Computed values

- trigonal scandium tellurate [P321, No. 150]: r²SCAN ΔE_f -2.70 eV per atom
- Aurivillius-phase calcium bismuth tantalate [Cmc2_1, No. 36]: r²SCAN ΔE_f -2.61 eV per atom
- CuGa3As2Se2 [P-4m2]: r²SCAN ΔE_f -0.50 eV per atom
- orthorhombic YRh3Si2 [Imma, No. 74]: r²SCAN ΔE_f -1.13 eV per atom